Task: estimate the GGA-PBEsol result for AlB2N3 (No. 186).
Answer: median optical transition energy 10.19 eV

Q: What does optPBE-vdW give for AgCu3Au3In (No. 187) (at 3 GPa)?
A: The cell volume per atom is 16.3 Å^3/atom.

Task: estimate the r²SCAN result for cubic indium germanate (+2.4% uniaxial strain along [110]).
Answer: energy relative to the unstrained structure 3.824 meV per atom and tension-positive uniaxial stress 5.017 GPa

Q: What does GGA-PBEsol give for ordered HgS0.25Se0.5Te0.25 (No. 25) (at 2 GPa)?
A: The unit-cell parameter a is 4.309 Å, the lattice parameter b is 8.625 Å, the c-axis length is 6.090 Å, the mass density is 8.217 g/cm^3, the mean nearest-neighbour (NN) spacing is 2.595 Å and the average Hg-site bond length (4 nearest neighbors) is 2.643 Å.